DFT results

Within PBEsol ΔSCF on HSE06 geometries, a Hf atom (bonded to 5 O at 1.91 to 2.38 Å; 1.3 Å into the amorphous HfO2 from the interface) in a stack of a-HfO2-coated a-SiO2 (model structure 2) (remark: atoms' shifts narrowly missed their lab check; one small model of the interface; the frozen core made Hf's shifts 21% too large in test molecules) is found to have a core-level Hf 4f binding-energy shift (relative to the mean line inside the amorphous HfO2) of 0.20 eV, an initial-state part of the Hf 4f shift (relative to the mean line inside the amorphous HfO2) of -0.04 eV and a final-state (screening) part of the Hf 4f shift (relative to the mean line inside the amorphous HfO2) of 0.24 eV. Within HSE06 ΔSCF on r²SCAN geometries, interstitial H next to interstitial O in monoclinic HfO2 (P21/c) (charge +1, on the O site with 3 Hf at 2.04 to 2.14 Å, atom: Hf with 8 O at 2.05 to 2.30 Å, 2.1 Å from the defect) (remark: such values missed their lab check, which had only other elements; the frozen core may make Hf's shifts 10 to 20% too large) is found to have a core-level Hf 4f binding-energy shift (relative to the perfect crystal) of 0.46 eV.